First-principles data

Crystal; Case; Method; Remark; q_stable at EF = E_VBM of monoclinic HfO₂ [e]; Equilibrium charge state q for EF at the monoclinic HfO₂ CBM [e]
H atom in an interstitial position near the boundary between monoclinic HfO₂(001) and amorphous SiO₂; 1.5 Å into the amorphous SiO2 from interface 1, bonded to 1 O at charge +1, bonded to 1 Si at charge -1; HSE06; "one site in one model; shallow levels aren't counted"; 1; -1